First-principles data

We ran r2SCAN+rVV10 on MnRh2Te4 in C2/m and found that its heat of formation is -0.38 eV atom⁻¹.

When Ag₂HgGeO₄ in Fmm2 is calculated with DFT-r2SCAN, the heat of formation is -0.78 eV atom⁻¹.

We ran DFT-r2SCAN on paolovite (Pd₂Sn) (spin-unpolarized) and found that its heat of formation is -0.51 eV atom⁻¹.

When Ru₂Sn in Pnma is calculated with DFT-r2SCAN, the heat of formation is 0.15 eV atom⁻¹.